First-principles data

TiZrSr₂O₆ in I4/m
functional: PBEsol
remark: doubtful: the cell and its end members may not have kept one structure
SrTiO₃–SrZrO₃ mixing energy (I4/mcm endmembers as reference): 8.320 meV atom⁻¹